{"compound": "antiparallel heterostructure with MgCl2 as the upper layer and GaS as the lower layer, going from AbbA BaC to AbbA CbA stacking by sliding", "system": "sites labeled bottom to top, uppercase for anions and lowercase for cations, strained to the same lattice parameter", "method": "HSE06-D3(BJ) on r2SCAN+rVV10 geometries", "remark": "not checked against measurements", "shift in the vacuum electrostatic potential step, Δ(V_above − V_below) [mV]": 15.4, "magnitude of ΔP_2D/2 on switching (out-of-plane dipole per unit area) [pC/m]": 0.068}